First-principles data

Task: estimate the DFT (r2SCAN) result for the intermetallic Pt8Al21(101) surface (I41/a) (outermost layer Al, subsurface PtAl2).
Answer: outer atoms move out from slab middle (Al) -0.18 Å

Q: What does DFT (r2SCAN) give for a neutral F vacancy in LiPr2(CN2)2F3 (C2/c) (site 8f at 0.19 0.12 0.37, F-rich)?
A: The formation energy is 6.49 eV.

Q: What does DFT (r2SCAN) give for a (001) slab of TbAgAs2 (terbium silver arsenide) (Pnma) (outermost layer As, subsurface TbAgAs)?
A: The outer atoms move out from slab middle (As) is -0.34 Å.

Task: estimate the DFT (r2SCAN) result for a neutral Cd vacancy (VCd) in Mg3CdO4 (magnesium cadmium oxide) (Pmn21) (Cd-rich).
Answer: formation energy 5.87 eV

Q: What does DFT (r2SCAN) give for the CsCl-type TiFe(100) surface (outermost layer a half-occupied layer of Fe, subsurface Ti)?
A: The outer atoms move out from slab middle (Fe) is -0.30 Å.

Task: estimate the DFT (r2SCAN) result for a (011) slab of TmNiC2 (thulium nickel carbide) (Amm2) (outermost layer a half-occupied layer of Tm, subsurface C).
Answer: work function 2.25 eV

Q: What does r2SCAN with HSE06 band edges give for Al incorporated on the Si sublattice (AlSi) in Ho2Si4CN6 (P21/c) (site 4e at 0.18 0.23 0.66, in the growth that favours it most) (remark: further charges may be stable)?
A: The formation energy with Fermi level in mid gap is 1.04 eV.

Q: What does hybrid DFT (HSE06) give for the (100) surface of La2SiO5 (P21/c) (ending in O over La, from the bulk band edges)?
A: The ionization energy is 5.97 eV.

Task: estimate the r2SCAN with HSE06 band edges result for YSc3O6 (yttrium scandium oxide) (P21/m).
Answer: p type limit above valence band 0.84 eV and n type limit below conduction band -0.88 eV

Task: estimate the DFT (r2SCAN) result for the (110) surface of Ti3AlC (Pm-3m) (ending in half a plane of Ti over TiAlC).
Answer: outer atoms move out from slab middle (Ti) -0.34 Å

Q: What does r2SCAN with HSE06 band edges give for Ti incorporated on the Al sublattice (TiAl) in BaAl2(P2O7)2 (P-1)?
A: The emission width at 300 K (hole capture at charge 0) is 0.82 eV.

Task: estimate the hybrid DFT (HSE06) result for the B-Ti pair (BMg–TiMg) in MgO (magnesium monoxide) (Fm-3m) (remark: B_Mg–Ti_Mg can rearrange into a lower defect).
Answer: net spin moment (charge +3) 0 μB, net spin moment (charge +2) 1 μB, net spin moment (charge +1) 2 μB and net spin moment (charge -1) 2 μB

Q: What does DFT (r2SCAN) give for the hexagonal-diamond germanium(10-10) surface (outermost layer Ge, subsurface Ge)?
A: The surface energy is 0.96 J/m².
In experiments on Ge (Fd-3m), the surface energy is 1.06 J/m² ({111} implied).

Q: What does DFT (r2SCAN) give for the Ca4Ni3(CN)2C(010) surface (C2/m) (outermost layer Ca4Ni3(CN)2C, subsurface Ca4Ni3(CN)2C)?
A: The work function is 3.19 eV.

Q: What does DFT (r2SCAN) give for a neutral O vacancy in SrGeO3 (P-1) (site 2i at 0.04 0.41 0.4, O-rich)?
A: The unrelaxed formation energy is 4.20 eV and the change of net moment is 0.0 μB.

Task: estimate the hybrid DFT (HSE06) result for Be on In's site next to Zn on In's site in zinc-blende InP (F-43m) (remark: the host may rearrange around Be_In–Zn_In(0)).
Answer: binding energy (positive if they attract) (Be_In(-1) + Zn_In(-1) + 2 h⁺ → Be_In–Zn_In(0)) 0.46 eV

Task: estimate the DFT (r2SCAN) result for the Sr-Zr pair (SrHf–ZrHf) in HfO2 (hafnium(IV) oxide) (Pca21).
Answer: binding energy (positive if they attract) (Sr_Hf(0) + Zr_Hf(0) → Sr_Hf–Zr_Hf(0)) 0.04 eV and binding energy (positive if they attract) (Sr_Hf(-2) + Zr_Hf(0) → Sr_Hf–Zr_Hf(-2)) 0.00 eV

Task: estimate the r2SCAN+rVV10 with HSE06 band edges result for As vacancy in Al2SbAs (I-42d).
Answer: emission width at 300 K (electron capture at charge 0) 0.29 eV

Q: What does r2SCAN+rVV10 give for a (001) slab of CsAgO (cesium silver oxide) (I4/mmm) (outermost layer CsAgO, subsurface CsAgO)?
A: The filled surface states above valence top is 0.22 eV and the tensile surface stress averaged over directions is 0.3 N/m.

Q: What does r2SCAN+U give for a (010) slab of Ba2VO4 (barium vanadium oxide) (P21/c) (outermost layer a half-occupied layer of Ba2O2, subsurface Ba) (remark: The ionisation energy lies outside the usual range, so it may be wrong)?
A: The moment within spheres of topmost atoms (V) is 0.68 μB.

Task: estimate the hybrid DFT (HSE06) result for Li incorporated on the Mg sublattice (LiMg) in Mg2HfO4 (magnesium hafnium oxide) (C2/m) (remark: further charges may be stable).
Answer: transition level above valence band (0/-1) 0.74 eV and transition level below conduction band (0/-1) 4.75 eV

Q: What does r2SCAN with HSE06 band edges give for Fe incorporated on the Au sublattice (FeAu) in Au2O3 (gold sesquioxide) (Fdd2)?
A: The emission width at 300 K (electron capture at charge +1) is 0.40 eV.

Q: What does DFT (r2SCAN) give for the intermetallic MgIn2Sn(101) surface (P4mm) (outermost layer Sn, subsurface Mg and, on the other side, outermost layer In, subsurface In and Mg)?
A: The mean surface energy is 0.44 J/m² and the mean tensile surface stress averaged over directions is 0.7 N/m.

Q: What does r2SCAN with HSE06 band edges give for P on the Ga site (PGa) in Ca3Ga2P4 (calcium gallium phosphide) (C2/c) (remark: further charges may be stable)?
A: The zero phonon line (hole capture at charge -2) is 1.01 eV, the relaxation energy (hole capture at charge -2) is 0.43 eV, the mean phonon energy (hole capture at charge -2) is 26 meV, the lower bound on the Huang Rhys factor (hole capture at charge -2) is 16.5, the classical barrier to nonradiative capture (hole capture at charge -2) is 0.19 eV and the emission peak if radiative (hole capture at charge -2) is 0.58 eV.

Q: What does hybrid DFT (HSE06) give for the BeZnSi2P4(101) surface (I-4) (outermost layer a half-occupied layer of Zn, subsurface P, from the bulk band edges)?
A: The electron affinity is 3.81 eV.

Task: estimate the r2SCAN+rVV10 result for a dilute Nb impurity in elemental bismuth-I (remark: it replaces Bi).
Answer: heat of solution from its element 2.42 eV, heat of solution at saturation 2.54 eV, change of volume -20.2 Å³ per solute atom and solute moment 0.9 μB

Q: What does hybrid DFT (HSE06) give for Ti on Hf's site next to a vacancy of Hf in HfSiO4 (I41/amd) (remark: the host may rearrange around Ti_Hf–v_Hf(+1); the host may rearrange around v_Hf(+1))?
A: The binding energy (positive if they attract) (Ti_Hf(0) + v_Hf(+1) → Ti_Hf–v_Hf(+1)) is 0.67 eV.

Task: estimate the r2SCAN+rVV10 with HSE06 band edges result for Si incorporated on the Al sublattice (SiAl) in InAlSb2 (indium aluminum antimonide) (P-4m2).
Answer: unpaired electrons (charge +1) 0.00 and unpaired electrons (charge 0) 1

Task: estimate the r2SCAN+rVV10 with HSE06 band edges result for Er incorporated on the Ba sublattice (ErBa) in intermetallic BaMg2Bi2 (P-3m1) (in the growth that favours it most).
Answer: formation energy with Fermi level at valence band top (charge +1) -0.10 eV and formation energy with Fermi level at valence band top (charge 0) 1.02 eV

Q: What does DFT (r2SCAN) give for the orthorhombic MnNiGe(001) surface (Pnma) (outermost layer Mn, subsurface Ge)?
A: The outer atoms move out from slab middle (Mn) is -0.16 Å.

Q: What does hybrid DFT (HSE06) give for the C-Mg pair (CAl–MgAl) in α-aluminum(III) oxide (remark: C_Al–Mg_Al(-6) can rearrange into a lower defect; C_Al–Mg_Al(-6) has rearranged away from the named sites; the host may rearrange around C_Al–Mg_Al(-6); some electrons of C_Al–Mg_Al(-6) may be the host's own; C_Al–Mg_Al(-6) may not be converged; the host may rearrange around C_Al(-3))?
A: The binding energy (positive if they attract) (Fermi level at the conduction band's bottom) is -0.23 eV.

Q: What does DFT (r2SCAN) give for the wurtzite gallium monophosphide(10-10) surface (outermost layer GaP, subsurface GaP)?
A: The outer atoms move out from slab middle (Ga) is -0.48 Å and the outer atoms move out from slab middle (P) is 0.19 Å.